Calculated properties

* a single Ru adatom on Cu(111) with Ge in a quarter of its top layer: RPBE (remark: not checked against measurements; functionals disagree on its spin; the added element's arrangement is assumed) adatom migration barrier for hopping in the most favorable direction 0.362 eV, adatom–surface atom exchange barrier, E$_{ex}$ 0.224 eV
* single W adatom on the Ru(0001) surface alloy with 25 at.% Sn in the outermost layer: RPBE (remark: not checked against measurements; the added element's arrangement is assumed) adatom migration barrier for hopping in the most favorable direction 1.810 eV, adatom–surface atom exchange barrier, E$_{ex}$ 1.823 eV